According to PBEsol, Ga4NPAs2 (space group No. 160) has a heat of formation of -0.2 eV per atom.
According to PBEsol, NaInI2O6 (space group No. 7) (remark: doubtful: the cell's symmetry or starting geometry may have kept it from a lower structure) has a heat of formation of -0.7 eV per atom.
At the rev-vdW-DF2 level, SnMo2Te6 (space group No. 164) shows a heat of formation of 0.0 eV per atom.
At the MACE-MPA-0 (machine-learned potential) level, NbMoN2 (space group No. 25) shows a heat of formation of -0.7 eV per atom.
At the r2SCAN level, SnTeClI (space group Cm) (remark: doubtful: it includes the strain energy of another functional's geometry) shows a heat of formation of -0.4 eV per atom.
At the r2SCAN level, MgCdZnTe3 (space group No. 156) shows a heat of formation of -0.7 eV per atom.
According to PET-OMat-S+D3(BJ) (machine-learned potential), ordered Ga0.5Al0.5Sb (space group No. 8) has a heat of formation of -0.1 eV per atom.
At the PBE level, TaNb7N8 (space group Fmm2) (remark: doubtful: it includes the strain energy of another functional's geometry) shows a heat of formation of -1.2 eV per atom.